Computed values

Calculations on PtRh2Ir (R-3m, #166) with PBEsol+DMFT yield a calculated energy gap of 0.00 eV. With BEEF-vdW, we obtain for RhIr4Mo5(110) surface (P4/mmm, #123) (7.7 Å thick layer) a calculated energy gap of 0.00 eV. Calculations on Ba4As2Se (Fd-3m, #227) with WC yield a calculated energy gap of 0.99 eV. With r2SCAN, we obtain for a film, in (100) orientation, of SnFr2I4 (thickness t ≈ 9 Å (ordered-cell indices)) a calculated energy gap of 1.29 eV. Calculations on YLuS3 (Cmcm) with optPBE-vdW yield a calculated energy gap of 0.84 eV. Calculations on Ni2SrSb2(100) surface (P4/nmm, #129) (6.7 Å thick layer) with r2SCAN yield a calculated energy gap of 0.00 eV. With PBEsol, we obtain for the (0001) surface of PtAu2 (P-3m1) (14.1 Å film) a calculated energy gap of 0.00 eV. Calculations on Mo6Ta(100) surface (I4/mmm, #139) (7.9 Å thick layer) with HISS yield a calculated energy gap of 0.00 eV. Calculations on the (10-10) surface of WCo (R-3m) (4.6 Å film) with HSE06 yield a calculated energy gap of 0.00 eV. Calculations on the (11-20) surface of LiBa2CuP2 (P-6m2) (8.6 Å film) with HLE16 yield a calculated energy gap of 1.59 eV. Calculations on Pt2HfO6(10-11) surface (P-31m, #162) (12.5 Å thick layer) with r2SCAN yield a calculated energy gap of 0.53 eV. With r2SCAN, we obtain for PtNi2 (Cmcm) a calculated energy gap of 0.00 eV.